DFT results

Hf₃OZr₆ (space group Cmc2₁, no. 36); r²SCAN; formation enthalpy -0.60 eV per atom